Calculated properties

Crystal & Space group & System & Method & Remark & Result \\
\hline
K₂Sc₂Se₃ & #166 & - & r²SCAN & - & shear modulus 9 GPa; Young's modulus 24 GPa \\
Al₄F₂₄KNa₁₁ & #146 & - & HSEsol & - & formation energy -3.3 eV/atom \\
Ni₂O₃ & #148 & (0001) slab & r2SCAN+U & - & surface energy 1.1 J/m2 \\
O₇Ra₂U₂ & #63 & - & r2SCAN+U & - & formation energy -3.4 eV/atom \\
B₂NP & #122 & - & r²SCAN & - & shear modulus 235 GPa; Young's modulus 533 GPa \\
BaMgRbSbSr₃Te₄ & #129 & - & HSE & - & calculated band gap 0.8 eV \\
Bi₂HgMg₃Na₆O₁₂ & #3 & temperature: 300 & Boltzmann equation in PET-MAD, on a structure that the potential relaxed and DFT didn't & - & mean lattice thermal conductivity at 300 K by the Boltzmann equation in a learned potential 2.23 W/(m K); lattice thermal conductivity in its best direction at 300 K by the Boltzmann equation in a learned potential 2.74 W/(m K); lattice thermal conductivity in its worst direction at 300 K by the Boltzmann equation in a learned potential 1.82 W/(m K); ratio of the best direction's lattice thermal conductivity to the worst's at 300 K by the Boltzmann equation in a learned potential 1.51; mean lattice thermal conductivity with one isotope of each element at 300 K by the Boltzmann equation in a learned potential 2.24 W/(m K); mean width of the phonons, as a share of their frequency, at 300 K by the Boltzmann equation in a learned potential 2.76 % \\
Cl₄Cs₂O₂W & #44 & - & PBE0 & - & calculated band gap 5.0 eV \\
As₃S₃Si₃TeW₂ & #174 & - & r2SCAN+rVV10 & - & magnetic moment 0.0 μB/atom \\
As₂Pt₂Sr & #14 & temperature: 600, bands: hse06, carriers: electrons, doping: 19 & AMSET without the carriers' screening of phonons (r2SCAN's bands fitted to HSE06's, with spin-orbit coupling) & - & mobility of electrons at 600 K by AMSET 67 cm²/(V s); mobility of electrons at 600 K by AMSET along the second-best axis 69 cm²/(V s); share of polar phonons in the pure crystal's scattering of electrons at 600 K 97 %; rate at which polar phonons scatter electrons in the pure crystal at 600 K 60.7 per ps; mobility with 10¹⁹ electrons per cm³ at 600 K by AMSET 60 cm²/(V s); conductivity with 10¹⁹ electrons per cm³ at 600 K by AMSET 96 S/cm \\
Ir2Ga3 & P-4c2 & - & r²SCAN & - & magnetic moment 0.0 μB/atom \\
orthorhombic IrSi & - & - & GGA-PBEsol & - & shear modulus 93 GPa; Young's modulus 246 GPa \\
BiCuOSe & #129 & - & Meep, on r2SCAN+rVV10 with the gap of HSE06 & - & wire-grid extinction ratio at 248 nm 40.6 dB; wire-grid transmittance at 248 nm 43 % \\
AuCs₂H₂I & #123 & - & r2SCAN+rVV10 & - & formation energy -0.8 eV/atom \\
double perovskite La₂LiNbO₆ & - & - & r2SCAN with the gap of HSE06, with independent particles & - & highest principal long-wave refractive index 2.12; energy of the single oscillator that stands for its dispersion 9.0 eV \\
Al₂As₃Ga & #156 & temperature: 300 & Boltzmann equation in PET-MAD, on a structure that the potential relaxed and DFT didn't & - & share of the lattice thermal conductivity that is tunnelling between modes at 300 K by the Boltzmann equation in a learned potential 0.28 %; share of the heat-carrying phonons' scattering that is by four-phonon collisions at 300 K by the Boltzmann equation in a learned potential 11.7 %; free path beyond which half of the heat is carried at 300 K by the Boltzmann equation in a learned potential 213.4 nm; lattice thermal conductivity along a at 300 K by the Boltzmann equation in a learned potential 45.98 W/(m K); lattice thermal conductivity along b at 300 K by the Boltzmann equation in a learned potential 45.98 W/(m K); lattice thermal conductivity along c at 300 K by the Boltzmann equation in a learned potential 36.17 W/(m K) \\
Ca2PtAg & Fm-3m & spin-orbit: if heavy & the bands' velocities (r2SCAN, with PBEsol's spin-orbit correction) & - & plasma energy in r2SCAN 5.12 eV \\
O₆PbSrTi₂ & #225 & - & r²SCAN & - & calculated least direct gap 2.31 eV \\
GeP₂Zn & #33 & (110) slab & r²SCAN & may be polar & surface energy 0.8 J/m2 \\
LaO₆SbSi & #163 & - & r²SCAN & - & magnetic moment 0.0 μB/atom \\
Gd₉NbO₂₈Ti₆ & #1 & - & r²SCAN & - & formation energy -3.6 eV/atom \\
AsMo₂Te₄ & #164 & - & HSE & - & calculated least direct gap 1.42 eV \\
ScTi4N5 & C2/m & - & r²SCAN & - & shear modulus 192 GPa; Young's modulus 468 GPa \\
AgCuCdSiTe4 & I-4 & - & r2SCAN+rVV10 & - & magnetic moment 0.0 μB/atom \\